We ran DFT (PBE) on Ti₅Si₃ (space group P6₃/mcm, no. 193) (remark: doubtful: the average over energy may be far from the value at the Fermi level itself, and can even change the other way) and found that its DOS near EF (about ±0.4 eV) is 0.689 states/eV per atom. We ran GLLB-SC on tetragonal PbTiO3 (space group P4mm) (+3% uniaxial strain along [110], other dimensions held) (remark: doubtful) and found that its me* is 1.20 m₀.